G0W0@ωB97X-D3(BJ)//ωB97X-D3(BJ) gives gaseous GeMe2(NH2)2 (name: diaminodimethylgermane) (remark: not checked against measurements) an IE of occupied level 11, numbered from the top with degenerate levels merged of 22.2 eV, an IE of occupied level 12, numbered from the top with degenerate levels merged of 22.7 eV, an IE of occupied level 13, numbered from the top with degenerate levels merged of 25.9 eV and an IE of occupied level 14, numbered from the top with degenerate levels merged of 26.4 eV.